HSE run on ordered ScGa2.5Al0.5 (space group Pbam), neutral Ga_Al, 32-atom cell, from the pure elements (remark: doubtful: it includes the strain energy of another functional's geometry) finished: defect formation energy = -0.01 eV
HSE run on HfTi5Ga6 (space group Immm), neutral Ti vacancy (site 1 of 3), 36-atom cell finished: density of states within about 0.4 eV of the Fermi level = 0.482 states/eV per atom
r2SCAN+SOC run on BaPd6Ge4 (space group P-6m2), neutral V_Ge (10-fold site), 33-atom cell, from the pure elements (remark: doubtful: it includes the strain energy of another functional's geometry) finished: defect formation energy = 1.15 eV
HISS run on Mo6C2AsP (space group Amm2) finished: density of states within about 0.4 eV of the Fermi level = 0.499 states/eV per atom
PET-OMAD-S (machine-learned potential) run on (1 1 0) Ca3Al2Ge4 surface (space group C2/m), 3.8 Å film finished: surface energy = 0.87 J/m2
HSE03 run on Ba2MgCu3As4 (space group P-4m2), neutral As-on-Cu antisite (4-fold site), 30-atom cell finished: density of states within about 0.4 eV of the Fermi level = 0.196 states/eV per atom
DSH run on PbCd3S4 (space group Pm), neutral Cd vacancy (site 1 of 3), 32-atom cell (remark: doubtful) finished: calculated widest gap near the Fermi level = 1.193 eV
GGA-PBEsol run on NaTlO (space group Pmmn), Pb_Tl, 1 in 8 (remark: doubtful: the moment doesn't fit the electron count, so bands are partly filled on this k-mesh) finished: calculated widest gap near the Fermi level = 0.350 eV, calculated gap between filled and empty levels = 0.000 eV
rVV10 run on MnAs2F12 (space group P-1), 2D slab, 1 layer finished: electron affinity = 6.46 eV
WC run on Cs2KNiF6 (space group Fm-3m), (110) surface, 6.3 Å film finished: electron affinity = 4.18 eV
HSE run on Hf2NbB6 (space group P6/mmm) finished: volume = 9.5 Å³/atom
MGGAC run on K2IrCl2Br4 (space group C2/m), (110) surface, 11.5 Å film finished: net moment = 0.11 μB/atom
r2SCAN+SOC run on Cr3Si-type V3Ge finished: density of states within about 0.4 eV of the Fermi level = 1.194 states/eV per atom
r2SCAN+SOC run on Sr3MgIn (space group Cmcm) finished: density of states within about 0.2 eV of the Fermi level = 0.636 states/eV per atom
rVV10 run on Ga2Te4Se (space group C2/m) (remark: doubtful: the cell and its end members may not have kept one structure) finished: energy of mixing from Ga2Se5 and Ga2Te5 in the C2/m structure = 46.13 meV/atom
MACE-MPA-0 (machine-learned potential) run on PdAl (space group P2_13), Zr_Pd, 1 in 16 finished: substitution energy = 2.19 eV
HSE run on BaLaZn2Si2 (space group P-3m1) finished: density of states within about 0.4 eV of the Fermi level = 0.427 states/eV per atom
GGA-PBEsol run on (1 0 0) ordered AlP0.6Sb0.4 surface (space group Imm2), 6.1 Å film finished: surface energy = 0.82 J/m2
r²SCAN run on chalcopyrite CuGaSe2, Ti_Cu, 1 in 8 finished: lattice constant a = 5.656 Å, lattice constant c = 11.22 Å, mean distance from the doped site to its 4 nearest neighbours = 2.540 Å, change in volume per atom = 2.829 %
r²SCAN run on InAuCuBi (space group P3m1), neutral In vacancy, 36-atom cell finished: density of states within about 0.4 eV of the Fermi level = 0.364 states/eV per atom
PET-OMAD-S (machine-learned potential) run on AuAg2 (space group Fddd), Cd_Ag (next to 8 Ag and 4 Au), 1 in 16 finished: substitution energy = -0.29 eV
SevenNet-0 (machine-learned potential) run on orthorhombic perovskite ZnGeO3, Cu_Zn, 1 in 8 finished: substitution energy = 1.92 eV
HSE run on CdGa2SnO6 (space group C2/c), (001) surface, 5.5 Å film finished: calculated smallest direct gap = 3.016 eV
r²SCAN run on V5S8 (space group C2/m) (remark: doubtful: the cells may be in different spin or electronic states, so their differences needn't come from the stated change) finished: density of states within about 0.4 eV of the Fermi level = 0.428 states/eV per atom
r²SCAN run on CaSn4Se6, (100) surface slab, about 9 Å thick (on the ordered crystal's own axes), with S for the outermost Se finished: density of states within about 0.2 eV of the Fermi level = 0.403 states/eV per atom
GGA-PBEsol run on NdRu4Sb12 (space group Im-3), neutral Sb-on-Ru antisite, 34-atom cell finished: density of states within about 0.4 eV of the Fermi level = 0.534 states/eV per atom, spin polarisation near the Fermi level = 58.80 %, net spin moment of the cell = 7.039 μB, largest spin moment on one atom = 3.264 μB
GGA-PBEsol run on (1 1 0) Co2PtCu2 surface (space group Immm), 8.4 Å film finished: surface energy = 1.88 J/m2
r2SCAN+SOC run on PtZn3 (space group I4/mmm), (100) surface, 9.3 Å film finished: density of states within about 0.2 eV of the Fermi level = 0.275 states/eV per atom
r²SCAN run on ordered CdS0.4Se0.4Te0.2 (space group Cm) finished: volume = 28.5 Å³/atom
PBEsol+DMFT run on CrIr3 (space group Pm-3m), Rh_Ir, 1 in 24 finished: largest lasting moment of a d shell in the paramagnet = 1.226 μB, largest instantaneous moment of a d shell = 2.352 μB
GGA-PBEsol run on Al5P2Sb3 (space group I-4m2), O substituting for P, 1 in 10 finished: net spin moment of the cell = 0.928 μB
HSE12 run on (0 1 0) In2AlP3 surface (space group Cm), 18.3 Å film finished: electron affinity = 3.92 eV